HSE06//r2SCAN+rVV10 predicts that the removal of one surface atom as GaF3(g) on GaN(0001) (0.75 ML OH and 0.25 ML H<sub>2</sub>O filling the Ga top sites) + 3.8 HF adsorbed per nm² (surface unit cell of 1.05 nm²) (remark: not checked against measurements; a rebuilt layer, which a real surface needn't reach; an upper bound; the polar slab has an unscreened field; the starting surface has a lower form) has a ΔE<sub>rem</sub> (minimum over sites found, any ligands supplied by the surface) of 2.38 eV.
r²SCAN gives an Au substitutional on Al (Au<sub>Al</sub>) in Al<sub>3</sub>Sc (space group Pm-3m, #221) (remark: not checked against measurements) a defect formation energy of dissolved Au, chemical potentials fixed by bulk Au and bulk Al of -0.73 eV.
r²SCAN predicts that Mg<sub>5</sub>Tl<sub>2</sub> (space group Ibam, #72) (after r2SCAN structural relaxation, unit cell with c < a < b) has a specific Sharvin conductance, (001) plane of 0.449 ×10¹⁵ S/m², a specific Sharvin conductance, (100) plane of 0.423 ×10¹⁵ S/m², a specific Sharvin conductance, (010) plane of 0.465 ×10¹⁵ S/m², a specific Sharvin conductance, (110) plane of 0.450 ×10¹⁵ S/m², a specific Sharvin conductance, (101) plane of 0.456 ×10¹⁵ S/m² and a specific Sharvin conductance, (011) plane of 0.451 ×10¹⁵ S/m².
r2SCAN+rVV10//rev-vdW-DF2 gives the SiH<sub>2</sub>CH<sub>3</sub>* → CH<sub>3</sub>* + SiH<sub>2</sub>* reaction on silicon-terminated IrSi(011) (axes b < a < c) (remark: not checked against measurements) a ΔE of reaction with adsorbates at infinite separation of -0.32 eV.
r²SCAN gives a P substitutional on Hf (P<sub>Hf</sub>) in monoclinic HfO<sub>2</sub> (space group P2<sub>1</sub>/c, #14) (μ<sub>tot</sub>(q = +1) = 0 μB, μ<sub>tot</sub>(q = 0) = 1 μB, q = +1 in a metastable atomic configuration) (remark: one charge is never the lowest (negative U); one vibration describes it poorly; from an extrapolated curve; such values missed their lab check) a Huang–Rhys factor in charge state 0, starting from the geometry of charge state +1 of 98.
CCSD(T)//ωB97X-D3(BJ) gives the gas-phase ion-pair formation e⁻ + AlCl(OMe) → AlCl⁻ + OCH3⁺ (rearranged) + e⁻ (remark: not checked against measurements) a thermochemical threshold E<sub>th</sub>(0 K) of 9.85 eV.
ωB97X-D3(BJ) gives gaseous Ru(allyl)I(CO)⁺ (doublet, cation of: (allyl)(carbonyl)iodoruthenium) an E<sub>ZPE</sub> of 2.222 eV.
ωB97M(2)//PBE0-D3(BJ) predicts that the gas-phase reaction Al(CH3CH(CH2)CH3)2(EtCp) → Al(EtCp) + CH3CH(CH3)CH2CH2CH(CH3)CH3 (remark: not checked against measurements) has a reaction enthalpy at 298 K of 24.9 kJ mol⁻¹.
PBE0-D3(BJ) gives the gas-phase reaction Ga(NMe2)(OH)2 → Ga(NMe2)(OH) + OH (remark: not checked against measurements) a BDE at 298 K of 413.8 kJ mol⁻¹ and a reaction entropy change at 298 K, 1 bar of 157 J/(mol K).
transition-state theory on HSE06-D3(BJ)//r2SCAN+rVV10 predicts that the reaction C4H7O2* + H2 → nPrCOOH + H* at a full inhibitor layer of butanoic acid (bound by nPrCOOH + NH2* → C4H7O2* + NH3; 4.3 per nm²) on non-crystalline Si<sub>3</sub>N<sub>4</sub> with 4.3 surface NH<sub>2</sub> and 4.3 surface NH per square nanometer (at a gas pressure of 10 Pa, in a 1.16 nm² simulation cell) (remark: r2SCAN+rVV10 missed its lab check on layers' densities and losses; its edge-sharing tetrahedra may be unusually reactive; one patch of a glass that a learned potential made; the slab has a lower form) has an Arrhenius activation energy at 250 °C, relative to the adsorbed state of 1.83 eV, a log10 k<sub>fwd</sub> (k<sub>fwd</sub> in s⁻¹, adsorbed reactant) at 250 °C of -7.7, a log10 of the reverse rate constant in s⁻¹ at 250 °C of -1.5, an Arrhenius activation energy for desorption of the gaseous product at 250 °C of 0.72 eV, a log10 of the desorption rate constant of the gaseous product in s⁻¹ at 250 °C of 10.7 and a log10 γ (γ = reaction probability per collision) at 250 °C of -20.3.
ωB97M-V//ωB97X-D3(BJ) gives gaseous Ru(dmae)⁺ (triplet, cation of: (2-dimethylaminoethoxo)ruthenium) (remark: the singlet is spin-contaminated, so the true gap is probably about twice this) an E(singlet) − E(triplet) of 0.31 eV.
rev-vdW-DF2 with HSE06 band edges predicts that a Mo substitutional on Ti (Mo<sub>Ti</sub>) in tausonite (SrTiO<sub>3</sub>) (chemical potentials referenced to the elemental phases) (remark: not checked against measurements) has a midgap formation energy of 1.95 eV and a favored charge state for the Fermi level at the gap center of 2 e.
r2SCAN-D4//ωB97X-D3(BJ) gives the gas-phase ion-pair formation e⁻ + HfCp2Br → HfCp2⁺ + Br⁻ + e⁻ (remark: not checked against measurements) a thermochemical threshold E<sub>th</sub>(0 K) of 6.86 eV.
r²SCAN gives Ti substituting for Si at the coincidence interface of C54 TiSi2(001) with Si-terminated 3C-SiC(111) (substituting on the most open Si site, one antisite atom per 0.59 nm², matched at 3:7 surface cells, rotated by 10.7°, SiC strained by 1.6% and 1%, with a the shortest axis and c the longest) (remark: not checked against measurements; an idealized interface, with no sites tried inside the SiC) a segregation energy relative to a substitutional site in bulk TiSi<sub>2</sub> (negative = favorable segregation) of -2.12 eV.
r2SCAN+rVV10 predicts that the short-circuited Pd/PbTiO<sub>3</sub>/Pd heterostructure (tetragonal P4mm film, all layers (001)-oriented) (16 cation planes thick, ending in TiO2 below and PbO above, fcc Pd strained to fit the film, abrupt single-domain model) (remark: not checked against measurements; carriers spilled into the film in r2SCAN+rVV10, so barriers and fields reflect a pinned band edge, not the interface) has a Δ[(φ<sub>n</sub>,top + φ<sub>n</sub>,bottom)/2] between polarization states (up − down) of 0.20 eV and a first-order offset voltage applied to the top electrode to make P<sub>up</sub> and P<sub>down</sub> equally stable of 0.69 V.
r2SCAN+rVV10 gives the reaction Si-H + HF → Si-F + H2 of one molecule with one Si-H bond in amorphous Si:H at 10 at.% H concentration (cell composition H<sub>12</sub>Si<sub>108</sub>) (one typical site, bond length 1.5 Å, first shell of attacked Si: H 1.50 Å, Si 2.30 Å, Si 2.30 Å, Si 2.36 Å, first shell of leaving H: 1 Si) (remark: barely checked against measurements; a learned potential made the glass; some cells of the glass have a lower form; probably about 0.2 eV too low, to judge by coupled cluster on molecules) a transition state energy E<sub>TS</sub> (referenced to the free gas and pristine glass) of 1.19 eV.